Calculated properties

Al3AgSn (No. 8) (5 GPa) was studied in PBEsol, where its maximum first-shell Al–neighbour separation r_max equals 3.142 Å and its relative change in volume ΔV/V_0 equals -5.806 %.

Zn4AlVO8 (P2/m) (+1.6% uniaxial strain along [001]) was studied in PBE, where its maximum first-shell Al–neighbour separation r_max equals 1.957 Å and its average Poisson strain equals -0.341 %.

Ti3Ru2Al3 (No. 25) was studied in PBE, where its maximum first-shell Al–neighbour separation r_max equals 3.210 Å.

AlB2N3 (Cm) (+2.4% biaxial strain in the (001) plane) was studied in rev-vdW-DF2, where its maximum first-shell Al–neighbour separation r_max equals 2.007 Å and its perpendicular strain ε_⊥ along the (001) normal equals -2.120 %.